First-principles data

Crystal	Space group	System	Method	Result
CuPt-ordered InGaSb2	R3m	-	rev-vdW-DF2	electronic DOS in a window of about ±0.4 eV centered on the Fermi energy 0.061 states/eV per atom
Pd<sub>7</sub>ZnAs<sub>2</sub>Te<sub>2</sub>	C2/m	Ni<sub>Pd</sub> defect (6-fold site), 1 out of 28	PET-OMat-S (machine-learned potential)	ΔE<sub>sub</sub> 0.39 eV